Simulation summary

We ran r2SCAN on silicon substituted for carbon near the interface of SiO₂ with the (11̄00) face of 4H-SiC (2.1 Å into the 4H-SiC from interface 2, at a site bonded to 4 Si) (remark: one site in one model; includes a wider rearrangement of the stack; its depth differs with its charge; the same calculation in HSE06 missed its lab check) and found that its defect level (+2/0) above EV of 4H-SiC is 0.38 eV. We ran r2SCAN on the Ta_{Sn}–N_{O} pair in rutile SnO₂ [P4₂/mnm] (charge 0, Cs symmetry, local vibrational mode: the only one) (remark: its lab check passed, but had no case like this) and found that its harm. freq. is 904 cm-1, its localised-mode wavenumber in the harmonic approximation for ¹⁵N rather than ¹⁴N on the defect's N site is 880 cm-1 and its vibrational frequency in the harmonic approximation with one nearby O labelled as ¹⁸O rather than ¹⁶O is 901 cm-1. We ran r2SCAN on a free-standing 0.58 nm diameter [100] nanowire of PtAl2 [Fm-3m] (9 atoms per repeat, as Al6Pt3, 300 K, current along the wire) (remark: not checked against measurements) and found that its ballistic Landauer conductance at μ − EF = -0.2 eV is 0.644 G₀, its ballistic Landauer conductance at μ − EF = -0.1 eV is 0.0180 G₀, its ballistic Landauer conductance at μ − EF = +0.1 eV is 0.0316 G₀ and its ballistic Landauer conductance at μ − EF = +0.2 eV is 0.990 G₀. When the etch step FNO(g) → F (held as an anion, near the surface but with no covalent bond to it) + NO (near the surface, with no covalent bond to it), with none of the surface's bonds parted, where the NO is held as a cation (the first reaction of FNO near the Si-Si back bond of (*Si)2(*SiCl)SiCl) on Cl-terminated Si(100)-(2×1) (one Cl per dimer atom) (1.18 nm² cell) is calculated with r2SCAN+rVV10 (remark: the saddle may be that of another motion), the change in outward dipole moment per cell from the initial surface to the transition state is 0.47 e Å, the TS Hirshfeld charge (reacting Si atom) is 0.10 e, the TS Hirshfeld charge (reacting F atom) is -0.19 e and the TS Hirshfeld charge (reacting N atom) is 0.23 e.